OsAl [No. 221], Mn substituting for Al (Mn_Al), rich limits from the elemental reference phases or the onset of spontaneous vacancy formation, neglecting secondary compound phases; RPBE on r2SCAN geometries (remark: not checked against measurements); solution energy of Mn under Os-rich conditions, relative to bulk Mn -0.25 eV; solution energy of Mn under Al-rich conditions, relative to bulk Mn 0.47 eV
the reaction Ru(C2H5)Cl(CO)3* + H* → RuCl(CO)3* + C2H6* on Al/Ru-terminated RuAl(110); RPBE//rev-vdW-DF2 (remark: this method puts whole depositions too far uphill; a ligand is bound by another atom than usual); reaction energy relative to isolated adsorbed species, without coadsorbate interactions -0.11 eV
lanthanum and phosphorus co-doped Hf0.5Zr0.5O2, antipolar orthorhombic phase (Pbca), at 3.12% and 3.12% of cation sites, respectively, 0 GPa, Hf15Zr15LaPO64 quasirandom supercell, single configuration; PBEsol (remark: not checked against measurements); minimum pseudocubic lattice parameter 5.025 Å; middle pseudocubic lattice parameter 5.098 Å; largest of the three pseudocubic cell lengths 5.262 Å
Zn substituting for Hf near the a-HfO2/a-InGaZn4O7 interface, 5.9 Å from interface 1 in a-HfO2, coordinated by 6 O; HISS (remark: one site in one model; includes a wider rearrangement of the stack; involves a charge at which the stack's own anions bond to each other; not converged with the cell's size; the same calculation in HSE06 missed its lab check); ε(0/-2) − E_VBM, a-InGaZn4O7 2.20 eV